Q: What does r²SCAN+rVV10 give for the ordered BaTe<sub>0.25</sub>Se<sub>0.5</sub>S<sub>0.25</sub> (013) surface (space group Imma) (terminated by half a layer of Ba over Se<sub>3</sub>S, from the bulk band edges)?
A: The electron affinity χ is 1.7 eV.

Task: estimate the HSE06 hybrid DFT result for the Sr<sub>2</sub>Mn<sub>2</sub>O<sub>5</sub> (110) surface (space group Pbam) (terminated by MnO over Sr, from the bulk band edges).
Answer: electron affinity χ 1.9 eV

Task: estimate the HSE06 hybrid DFT result for the Cu<sub>2</sub>CdSiSe<sub>2</sub>S<sub>2</sub> (201) surface (space group C2) (terminated by Cu over Se, from the bulk band edges).
Answer: electron affinity χ 3.9 eV

Task: estimate the HSE06 hybrid DFT result for the (010) surface of Ru2Ge3 (space group Pbcn) (ending in Ru over RuGe2, from the bulk band edges).
Answer: electron affinity χ 3.8 eV